{"compound": "Cs2SbO3F", "space_group": "No. 107", "method": "DFT-PBEsol", "remark": "without LO-TO splitting", "top zone-centre optical mode [cm-1]": 688}